First-principles data

sodium protactinium niobium nitride Na3Pa2NbN6 (space group No. 12); r²SCAN; mean Bader atomic volume of sodium 8.8 Å³; mean Bader atomic volume of protactinium 16.8 Å³; mean Bader atomic volume of niobium 10.7 Å³; mean Bader atomic volume of nitrogen 16.8 Å³
Sc-Ta-Rh compound Sc4TaRh5 (space group No. 123); r²SCAN; mean Bader atomic volume of scandium 10.1 Å³; mean Bader atomic volume of tantalum 13.8 Å³; mean Bader atomic volume of rhodium 22.1 Å³
Ti-Cu-Zn compound Ti2CuZn5 (space group No. 139); r²SCAN; mean Bader atomic volume of titanium 12.1 Å³; mean Bader atomic volume of copper 13.4 Å³; mean Bader atomic volume of zinc 15.2 Å³
barium bismuth copper oxide BaBi4Cu3O12 (space group No. 204); r2SCAN+U; mean Bader atomic volume of barium 21.1 Å³; mean Bader atomic volume of bismuth 15.0 Å³; mean Bader atomic volume of copper 11.2 Å³; mean Bader atomic volume of oxygen 13.0 Å³
sodium indium molybdenum fluoride NaIn2MoF8 (space group No. 12); r2SCAN+U; mean Bader atomic volume of sodium 8.5 Å³; mean Bader atomic volume of indium 17.7 Å³; mean Bader atomic volume of molybdenum 13.3 Å³; mean Bader atomic volume of fluorine 16.2 Å³
strontium tantalum fluoride SrTa2F11 (space group No. 72); r²SCAN; mean Bader atomic volume of strontium 16.2 Å³; mean Bader atomic volume of tantalum 9.6 Å³; mean Bader atomic volume of fluorine 14.8 Å³
Pd-Ag-Au compound PdAg2Au6 (space group No. 12); r²SCAN; mean Bader atomic volume of palladium 16.2 Å³; mean Bader atomic volume of silver 15.7 Å³; mean Bader atomic volume of gold 18.6 Å³
Ca4Sb2S (space group No. 139); r2SCAN+rVV10; mean Bader atomic volume of calcium 15.6 Å³; mean Bader atomic volume of antimony 61.6 Å³; mean Bader atomic volume of sulfur 28.3 Å³
Ca-Au-In compound CaAuIn4 (space group No. 63); r²SCAN; mean Bader atomic volume of calcium 15.5 Å³; mean Bader atomic volume of gold 27.0 Å³; mean Bader atomic volume of indium 26.2 Å³
Cu6AlO8Cl (space group No. 166); r²SCAN; mean Bader atomic volume of copper 10.1 Å³; mean Bader atomic volume of aluminum 3.7 Å³; mean Bader atomic volume of chlorine 26.5 Å³; mean Bader atomic volume of oxygen 11.0 Å³
Pd8AlP2 (space group C2/m); r²SCAN; mean Bader atomic volume of palladium 16.3 Å³; mean Bader atomic volume of aluminum 7.8 Å³; mean Bader atomic volume of phosphorus 11.9 Å³
Zr-Ti-Pd compound ZrTi2Pd3 (space group No. 123); r²SCAN; mean Bader atomic volume of zirconium 15.0 Å³; mean Bader atomic volume of titanium 10.8 Å³; mean Bader atomic volume of palladium 20.4 Å³
strontium nickel germanide Sr2Ni5Ge4 (space group No. 69); r²SCAN; mean Bader atomic volume of strontium 18.4 Å³; mean Bader atomic volume of nickel 15.5 Å³; mean Bader atomic volume of germanium 18.7 Å³
Hf-Au-Al compound Hf2AuAl3 (space group No. 69); r²SCAN; mean Bader atomic volume of hafnium 15.8 Å³; mean Bader atomic volume of gold 28.0 Å³; mean Bader atomic volume of aluminum 15.5 Å³
Ni-Ir compound Ni2Ir (space group No. 12); r²SCAN; mean Bader atomic volume of nickel 10.2 Å³; mean Bader atomic volume of iridium 15.5 Å³
GaC4N2H4Cl3 (space group C2/c); r2SCAN+rVV10; mean Bader atomic volume of gallium 9.6 Å³; mean Bader atomic volume of carbon 9.7 Å³; mean Bader atomic volume of nitrogen 12.8 Å³; mean Bader atomic volume of hydrogen 5.7 Å³; mean Bader atomic volume of chlorine 32.7 Å³